{"compound": "amorphous InGaZnO4", "system": "In atom (bonded to 5 O; 3.04 Å from the defect) at interstitial H (charge -1; as a hydroxyl; nearest metals Ga at 2.3 Å, In at 2.4 Å, Ga at 2.4 Å, Ga at 2.6 Å and In at 3.0 Å)", "method": "r²SCAN", "remark": "such values missed their lab check, which had only other elements; a learned potential made the glass; metals trap two of the electrons, and in HSE06 such forms are almost never as stable as charge +1; includes a lasting rearrangement of the glass", "QCC C_Q for In-115 [MHz]": -173, "quadrupolar asymmetry": 0.85}